Crystal	Symmetry	Case	Functional	Remark	Calculated VBM–CBM gap [eV]	observed
CrAl8	I4/mmm	(001) surface, 3.9 Å film	HSE06	-	0.00	-
monoclinic Cd₄SSe₃	#12	(010) slab, 3.9 Å slab	HSE06	-	1.79	-
tetragonal Cd₂SPo	#122	-	HISS+SOC	-	0.60	-
tetragonal Zr₄Al	#87	(110) slab, 9.9 Å slab	LDA	-	0.00	-
orthorhombic CaNiIn₄	#63	-	GGA-PBEsol	-	0.00	-
monoclinic BeHg₅Te₆	#8	(010) slab, 13.5 Å slab	HSEsol	-	1.16	-
cubic Pd (palladium)	#225	(111) slab, 8.9 Å slab	r²SCAN	-	0.00	bulk Pd (Fm-3m): band gap 0 eV (a metal, no gap)
V3Ni	Pm-3n	-	BLYP	-	0.00	band gap 0 eV (A15, a metal, no gap)
monoclinic LaH₂Cl	#12	-	HSE06+D3	-	3.18	-
tetragonal ScFe₄P₂	#136	-	HSE06	-	0.00	-
monoclinic Y₂PtSi	#11	(001) slab, 14.6 Å slab	r²SCAN	-	0.00	-
rhombohedral Pt₂AuSn₄	#166	-	GGA-PBEsol	-	0.00	-
rhombohedral Li₂YO₆I	#148	(11-20) slab, 10.3 Å slab	HSE06	-	3.16	-
orthorhombic MnRhP	#62	(001) slab, 10.5 Å slab	GGA-PBEsol	-	0.00	-
CaMgLa4Se3S3	P2/m	-	HSE06	-	0.00	-
monoclinic Ga₂Al₃PSb₄	#5	-	GGA-PBEsol	doubtful: it relaxed to a cell whose proportions differ from the given one's by over 8%	0.36	-
chalcopyrite GaAlAs₂	-	(110) slab, 6.0 Å slab	r²SCAN	-	0.62	-
Ta₄WMo	-	(110)-cut slab, ~9 Å thick	HSE06	-	0.00	-
Sr2HgAsSb	Cmc21	-	HSE06	-	0.43	-
tetragonal Ni₄Cu	#87	(110) slab, 3.9 Å slab	GGA-PBEsol	-	0.00	-
rhombohedral Ti₃Ru₄Zn	#166	-	GGA-PBEsol	-	0.00	-
orthorhombic HfPdSi	#62	-	HSE12	-	0.00	-
hexagonal Hf₃IrAl₃Si₂	#189	(10-10) slab, 22.7 Å slab	MGGAC	-	0.00	-
rhombohedral Pt₂CuZn	#166	(11-20) slab, 5.5 Å slab	optB88-vdW	-	0.00	-